Computed values

Crystal, Space group, System, Method, Remark, Result
amorphous Ga-Zn mixed oxide with a molar Ga-to-Zn ratio of 5:1, -, "O atom (bonded to 3 Ga at 1.80 to 1.92 Å), defect-free, quenched sample 3", r2SCAN with semicore states, such values missed their lab check; a learned potential made the glass, electric quadrupole coupling constant C_Q of the O-17 nucleus 5.44 MHz
hydroxyl-terminated α-Al₂O₃(0001) at a bridging OH coverage of 15.3 nm⁻², -, "C atom (in C10H14IrO4; bonded to O and 2 C; C-O 1.28 Å, C-C 1.40 to 1.50 Å; one of 2 alike) of the adsorbed product of the step O-H* + Ir(acac)3 → O-Ir(acac)2* + Hacac, coverage 0.73 per nm²", PBEsol ΔSCF on r2SCAN+rVV10 geometries, "not checked against measurements; the product may have lower forms; less sure, as electrons probably drifted into a level that the hole pulls down", core-level C 1s binding-energy shift (relative to C bonded to O and 2 C in gaseous Ir(acac)3) -1.09 eV
OH-terminated amorphous SiO₂ (4.1 OH nm⁻²), -, "band of the O-C stretch of CH3 bonded to O (mixed with the Si-O stretch of O bonded to C and Si; 3 modes per cell) at the reacting site after the step O-H* + Si(nPr)(OMe)3 → O-Si(OMe)3* + C3H8, 1.5 nm² cell", r2SCAN+rVV10, "such values missed their lab check in r2SCAN+rVV10; one small patch, and a learned potential made the glass; the product may have lower forms", "harmonic vibrational frequency of the band's lowest mode 1066 cm-1; ω_harm (highest mode of the band) 1111 cm-1; harmonic vibrational frequency for an electric field normal to the surface 1085 cm-1; infrared absorption wavenumber (harmonic approx., in-plane field) 1091 cm-1"
"adsorbed Si₃H₈ splitting into adsorbed SiH₃SiH₂ and SiH₃ on the C54-TiSi₂(131) slab (Si/Ti-terminated, axes a < b < c)", -, -, harmonic transition-state theory on RPBE//rev-vdW-DF2, "it probably has a faster way to split; only an estimate, as no saddle converged", "200 °C forward rate constant, log10(k/s⁻¹) 11.1; 300 °C forward rate constant, log10(k/s⁻¹) 11.4; 400 °C forward rate constant, log10(k/s⁻¹) 11.6; log10 of the reactive uptake coefficient per gas-surface collision at T = 300 °C -2.3"
a Ga vacancy near the interface of pseudomorphic Al0.25Ga0.75N on GaN(0001), -, "1.6 Å into the Al0.25Ga0.75N from interface 1, the Ga face, (0001), of GaN against Al0.25Ga0.75N, at a site bonded to 4 N", HSE06, one site in one model; this method missed its lab check, "isotropic 14N hyperfine splitting constant of the atom bearing the most spin density, in the -2 charge state 38.6 MHz"
interstitial O near the interface of amorphous Al2O3 on amorphous InGaZn4O7, -, "5.1 Å into the amorphous Al2O3 from interface 1, bonded to 3 Al at charge 0, bonded to 3 Al at charge -2", HISS, one site in one model; the defect moves or rebonds away from this site; the same calculation in HSE06 missed its lab check, 0/-1 trap level above the valence band edge of amorphous InGaZn₄O₇ 2.50 eV
Al₃Sc, Pm-3m, "randomly placed Ar atoms on Sc sites, 2.9 per 100 lattice sites, or 12% of the Sc sites, atoms at rest, averaged over directions", PBEsol + Kubo-Greenwood, -, electrical resistivity in the T → 0 limit 25.5 μΩ cm; concentration-normalised residual resistivity of the defects 8.8 μΩ cm per % of sites
"hydroxylated wurtzite ZnO(0001), with 5.6 bridging OH per nm²", -, "N atom (in C5H15N2Sn; bonded to 2 C and Sn, and to Zn of the surface) of the adsorbed product of the step O-H* + SnMe(NMe2)3 → O-SnMe(NMe2)2* + HNMe2, coverage 0.92 per nm²", HSE06 ΔSCF on r2SCAN+rVV10 geometries, not checked against measurements; the slab has an unscreened polarization field; the product may have lower forms, core-level N 1s binding-energy shift (relative to N bonded to 2 C and Sn in gaseous SnMe(NMe2)3) -1.82 eV